Simulation summary

Rb2W2O7 [P21/c]; r2SCAN meta-GGA; density 6.34 g cm⁻³; energy above the convex hull of competing phases -19 meV per atom; cohesive energy (E_coh) 5.78 eV atom⁻¹